DFT results

Ge5Si9 (space group No. 5) by GGA-PBE -> orientationally averaged effective hole mass (harmonic average) 0.164 m0
GaB3N2As2 (space group No. 25) by PBE0@PBE -> calculated minimum direct band gap 2.617 eV
cubic perovskite KNiF3, -0.8% biaxial strain in the (001) plane by CHGNet 0.3.0+D3(BJ) (machine-learned potential) -> ΔE vs. the undeformed cell 0.712 meV per atom, half-trace of the in-plane stress tensor (compression negative) -1.170 GPa
HfSiS (space group No. 129), +2% biaxial strain in the (001) plane, other dimensions held by GGA-PBEsol -> average nearest-neighbour interatomic distance 2.623 angstrom, minimum distance from Hf to its nearest neighbors 2.672 angstrom, maximum distance from Hf to its first-shell neighbors 2.789 angstrom